Computed values

Compound, Theory, Remark, Harmonic specific heat at 500 K [kJ/(kg K)], Harmonic specific heat at 600 K [kJ/(kg K)]
Co₈₉Hf₁₁ metallic glass, r²SCAN, a learned potential made the glass; some cells are partly ordered, 0.336, 0.339